Simulation summary

Compound  Space group  Case  Theory  Remark  Result
trigonal HgCdSSe  P3m1  -  DFT-r2SCAN  -  volume 28 Å³ per atom
SnSi4Ge5  I-4m2  +1.5% biaxial strain in the (001) plane  DFT-r2SCAN  -  mean electron mass 0.28 electron masses
rock-salt TiC  Fm-3m  -  DFT-PBEsol  -  density of states within about 0.2 eV of the Fermi level 0.150 states/eV per atom; mean Fermi velocity 5.640 10⁵ m/s
IrPt3Si4  Pm  -1.2% biaxial strain in the (010) plane  DFT-r2SCAN  -  density of states within about 0.2 eV of the Fermi level 0.211 states/eV per atom; energy relative to the unstrained cell 3.699 meV/atom; mean in-plane stress, positive in tension -3.454 GPa
hexagonal AlInS₃  P6₃/mmc  -  SevenNet-0 (machine-learned potential)  -  bulk modulus 76 GPa
Al5GaN6  P31m  -  PET-OMat-S (machine-learned potential)  -  volume 11 Å³ per atom
Mg4H2O5  P-3m1  -  HSE06@PBE  -  calculated band gap 6.2 eV
tetragonal Al₂CoTi  I4/mmm  -  r2SCAN+rVV10  -  density of states within about 0.2 eV of the Fermi level 0.566 states/eV per atom; mean Fermi velocity 2.689 10⁵ m/s; spin polarisation near the Fermi level 54.61 %; largest spin moment on one atom 0.719 μB
TiCrN2  P-3m1  -  DFT-PBEsol  -  lattice constant a 2.955 Å; lattice constant c 14.10 Å; density 5.975 g/cm³; mean distance to the nearest neighbour 2.058 Å; shortest distance from Ti to its first shell of neighbours 2.082 Å; longest distance from Ti to its first shell of neighbours 2.102 Å
orthorhombic Zn₂Hg₂CdTe₅  Imm2  under uniaxial strain of +2.25% in the [100] direction  PET-OMAD-S+D3(BJ) (machine-learned potential)  without LO-TO splitting  top optical phonon 188 cm⁻¹
trigonal In₂PAs  P3m1  -  DFT-PBE  doubtful: the gap is so narrow that the bands may be crossed or inverted  calculated smallest direct gap 0.128 eV
monoclinic Mg₄GeSnO₈  P2/m  -  DFT-PBEsol  -  volume 10 Å³ per atom